Calculated properties

Task: estimate the PET-MAD-S 1.6 (machine-learned potential) result for Al2Ga3In3N8 (space group Cm, monoclinic) ((100) biaxial strain, ε = -1.5%).
Answer: energy relative to the unstrained cell 6.408 meV/atom and mean in-plane stress, positive in tension -5.624 GPa